When Nb2Ni3 (space group C2/m) is calculated with r2SCAN meta-GGA, the lattice constant a is 8.611 Å, the lattice constant b is 3.668 Å, the lattice constant c is 6.046 Å, the density is 8.951 g/cm³, the mean distance to the nearest neighbour is 2.550 Å and the mean distance from Nb to its 12 nearest neighbours is 2.691 Å.